DFT results

When tungsten replacing molybdenum in intermetallic Mo2RhCo (P4/mmm) (1-in-16 replacement) is calculated with DFT-r2SCAN, the near-Fermi-level density of states (DOS, window half-width ≈ 0.4 eV) is 0.641 states/eV per atom.
We ran DFT-HSE06 on the hafnium tantalum nitride HfTaN (P4/nmm) and found that its near-Fermi-level density of states (DOS, window half-width ≈ 0.4 eV) is 0.343 states/eV per atom.
When Sn substituting for Sb in HfNb2Sb (Cmcm) (12.5% Sn) is calculated with DFT-r2SCAN, the near-Fermi-level density of states (DOS, window half-width ≈ 0.4 eV) is 0.679 states/eV per atom.
We ran DFT-r2SCAN on Zn substituting for Ge in TaGe2 (P3212) (1 in 18) (remark: doubtful: the average over energy may be far from the value at the Fermi level itself, and can even change the other way) and found that its near-Fermi-level density of states (DOS, window half-width ≈ 0.4 eV) is 0.285 states/eV per atom.
We ran DFT-PBEsol on a neutral Hf vacancy in Hf2ZrNi4Si4 (C2/m) (33-atom cell) and found that its near-Fermi-level density of states (DOS, window half-width ≈ 0.4 eV) is 0.491 states/eV per atom.
When a neutral tin antisite on the indium site in intermetallic Sr3PtIn3Sn2 (P31m) (27-atom simulation cell) is calculated with r2SCAN-L, the near-Fermi-level density of states (DOS, window half-width ≈ 0.4 eV) is 0.361 states/eV per atom.
When Ag substituting for Ru in RuRhNi2Al4 (P4/mmm) (1 in 4) is calculated with DFT (LDA), the near-Fermi-level density of states (DOS, window half-width ≈ 0.4 eV) is 0.454 states/eV per atom.
When gold replacing palladium in intermetallic Mg2YPd (Cmcm) (1-in-6 replacement) is calculated with BEEF-vdW, the near-Fermi-level density of states (DOS, window half-width ≈ 0.4 eV) is 0.589 states/eV per atom.
When copper replacing cobalt in L21 AlCo2Mn (dopant: Cu, 12.5%) is calculated with DFT-r2SCAN, the near-Fermi-level density of states (DOS, window half-width ≈ 0.4 eV) is 0.525 states/eV per atom, the DOS spin polarization near EF is 23.00 %, the net spin magnetic moment per cell is 18.25 μ_B and the maximum site-projected spin moment is 3.108 μ_B.
When the titanium zinc nitride Ti3ZnN2 (P63/mmc) is calculated with DFT-PBEsol, the near-Fermi-level density of states (DOS, window half-width ≈ 0.4 eV) is 0.486 states/eV per atom.
When barium replacing cesium in cesium silver chloride CsAgCl3 (I4/mmm) (1-in-6 replacement) is calculated with DFT-PBEsol, the near-Fermi-level density of states (DOS, window half-width ≈ 0.4 eV) is 0.240 states/eV per atom.
When tin replacing arsenic in In5N2PAs2 (Cm) (1-in-6 replacement) is calculated with AM05, the near-Fermi-level density of states (DOS, window half-width ≈ 0.4 eV) is 0.104 states/eV per atom.
We ran DFT-r2SCAN on a neutral titanium antisite on the iridium site in intermetallic HfTiIr4Zn2 (P4/mmm) (32-atom simulation cell) and found that its near-Fermi-level density of states (DOS, window half-width ≈ 0.4 eV) is 0.323 states/eV per atom.
We ran HSE12 on a neutral copper antisite on the magnesium site in intermetallic MgPtCu4 (F-43m) (24-atom simulation cell) and found that its near-Fermi-level density of states (DOS, window half-width ≈ 0.4 eV) is 0.253 states/eV per atom.
When a neutral Si-on-Ge antisite (next to 4 Si) in Ge4Si9C (Cm) (28-atom cell) is calculated with DFT-PBEsol, the near-Fermi-level density of states (DOS, window half-width ≈ 0.4 eV) is 0.079 states/eV per atom.
When Ge substituting for Al (8-fold site) in TiIr2RhAl4 (R-3m) (1 in 16) is calculated with DFT-r2SCAN (remark: not the ground state), the near-Fermi-level density of states (DOS, window half-width ≈ 0.4 eV) is 0.442 states/eV per atom, the DOS spin polarization near EF is 17.95 %, the net spin magnetic moment per cell is 2.907 μ_B and the maximum site-projected spin moment is 0.656 μ_B.
We ran WC on intermetallic NiPdCuSn (F-43m) and found that its near-Fermi-level density of states (DOS, window half-width ≈ 0.4 eV) is 0.526 states/eV per atom.
We ran optB86b-vdW on a neutral gold vacancy defect (next to 1 In and 8 Mg) in intermetallic Mg3Au2In (Pmc21) (24-atom simulation cell) (remark: doubtful) and found that its near-Fermi-level density of states (DOS, window half-width ≈ 0.4 eV) is 0.313 states/eV per atom.
When the rubidium silver selenide RbAg3Se2 (C2/m) is calculated with DFT-PBEsol, the near-Fermi-level density of states (DOS, window half-width ≈ 0.4 eV) is 0.119 states/eV per atom.
We ran DFT-r2SCAN on platinum replacing gold in intermetallic BaAuCu (P-6m2) (1-in-8 replacement) (remark: doubtful) and found that its near-Fermi-level density of states (DOS, window half-width ≈ 0.4 eV) is 0.361 states/eV per atom.
When InSb-IV (Cmcm) is calculated with DFT-HSE06 (remark: doubtful), the near-Fermi-level density of states (DOS, window half-width ≈ 0.4 eV) is 0.275 states/eV per atom.
We ran DFT-PBEsol on indium replacing aluminum (next to 6 Al, 4 Co and 4 Cu) in intermetallic CoNi2Cu2Al5 (P4mm) (1-in-20 replacement) and found that its near-Fermi-level density of states (DOS, window half-width ≈ 0.4 eV) is 0.364 states/eV per atom, its DOS spin polarization near EF is 1.37 % and its maximum site-projected spin moment is 0.451 μ_B.
When La6As2P3Se (P-1) is calculated with HSE12, the near-Fermi-level density of states (DOS, window half-width ≈ 0.4 eV) is 0.176 states/eV per atom.
When intermetallic Ba2Zn4AlSn3 (P-4m2) is calculated with optB88-vdW (remark: doubtful), the near-Fermi-level density of states (DOS, window half-width ≈ 0.4 eV) is 0.288 states/eV per atom.
When RuCo4InGa2 (I4/mmm) is calculated with DFT-PBEsol, the near-Fermi-level density of states (DOS, window half-width ≈ 0.4 eV) is 0.953 states/eV per atom, the DOS spin polarization near EF is 1.72 % and the maximum site-projected spin moment is 0.472 μ_B.
We ran DFT-PBEsol on intermetallic PtPd6Au (P4/mmm) and found that its near-Fermi-level density of states (DOS, window half-width ≈ 0.4 eV) is 1.561 states/eV per atom.
When a neutral niobium antisite on the vanadium site in intermetallic NbV2 (Fd-3m) (24-atom simulation cell) is calculated with rev-vdW-DF2, the near-Fermi-level density of states (DOS, window half-width ≈ 0.4 eV) is 1.160 states/eV per atom.
We ran DFT-PBEsol on a neutral Mo-on-Pt antisite in MoCr4Pt (F-43m) (24-atom cell) and found that its near-Fermi-level density of states (DOS, window half-width ≈ 0.4 eV) is 0.996 states/eV per atom.
We ran rev-vdW-DF2 on D022 Pt3V (I4/mmm) and found that its near-Fermi-level density of states (DOS, window half-width ≈ 0.4 eV) is 0.973 states/eV per atom, its DOS spin polarization near EF is 19.28 % and its maximum site-projected spin moment is 0.575 μ_B. Experimentally, Pt3V (phase not stated) has an ordered moment of 1 μB (for V, 1.7 K, atomically ordered).
When tantalum replacing cobalt in Heusler Co2MnSi (1-in-16 replacement) is calculated with HISS, the near-Fermi-level density of states (DOS, window half-width ≈ 0.4 eV) is 0.240 states/eV per atom, the net spin magnetic moment per cell is 42 μ_B and the maximum site-projected spin moment is 3.679 μ_B.
When YSb4Te7 (P-3m1) is calculated with vdW-DF3-opt2, the near-Fermi-level density of states (DOS, window half-width ≈ 0.4 eV) is 0.433 states/eV per atom.
When intermetallic Ba2Mg4GaSn3 (P-4m2) is calculated with r2SCAN+SOC, the near-Fermi-level density of states (DOS, window half-width ≈ 0.4 eV) is 0.333 states/eV per atom.